Calculated properties

r2SCAN+rVV10 run on FePdSb6 in Pn-3 finished: ΔH_f = -0.15 eV/atom
r2SCAN meta-GGA run on LaLuMn4Ge4 in P4/mmm finished: ΔH_f = -0.57 eV/atom
HSE06 hybrid DFT run on Sc3WO6 in P-1 finished: ΔH_f = -3.08 eV/atom
r2SCAN meta-GGA run on Sr2Ca2MnTiGe2O12 in P1 finished: ΔH_f = -2.74 eV/atom
r2SCAN meta-GGA run on Be4O2(CON2) in Amm2 finished: ΔH_f = -1.92 eV/atom
r2SCAN+U run on Cu2NiCl6 in C2/m finished: ΔH_f = -0.81 eV/atom
r2SCAN+rVV10 run on HfSn3O5 in P21/c finished: ΔH_f = -2.22 eV/atom
r2SCAN meta-GGA run on Ba2CuSe3 in P4/nmm finished: ΔH_f = -1.67 eV/atom
r2SCAN+rVV10 run on CuHgCl4 in P21/c finished: ΔH_f = -0.74 eV/atom
r2SCAN meta-GGA run on Hf4PtSi5 in P42/nmc finished: ΔH_f = -0.69 eV/atom
r2SCAN meta-GGA run on Y3ThSbO5 in Imm2 finished: ΔH_f = -3.32 eV/atom
rev-vdW-DF2 run on Ta2S5 in C2/m finished: ΔH_f = -0.95 eV/atom
r2SCAN meta-GGA run on MnIr2B2 in P-3m1 finished: ΔH_f = -0.24 eV/atom
r2SCAN+rVV10 run on V3Te2Se in Cmcm finished: ΔH_f = -0.76 eV/atom
r2SCAN+rVV10 run on CaCd7Al4As4S8 in R3m finished: ΔH_f = -0.84 eV/atom
r2SCAN meta-GGA run on BaZrSnO5 in R3m finished: ΔH_f = -2.90 eV/atom